{"compound": "C₁₂H₁₄O₁₀", "space_group": "P1̄", "method": "r2SCAN+rVV10 shifted to the HSE06 gap", "n(589 nm) at 18° from the a axis": 1.56, "refractive index at 589 nm nearly normal to the ac plane": 1.79, "principal refractive index at 589 nm (axis inclined 19° to c)": 1.85}